First-principles data

Q: What does PBEsol on HSE06 geometries give for a pair made of a N substitutional on O and an Ag substitutional on Zn in zinc oxide (ZnO) (defect charge -1, electron spin 1/2, point symmetry close to C_3v)?
A: The net spin on all the Ag atoms is 0.26 electrons, the net spin on all the N atoms is 0.46 electrons, the net spin on all the O atoms is 0.20 electrons and the net spin on all the Zn atoms is 0.08 electrons.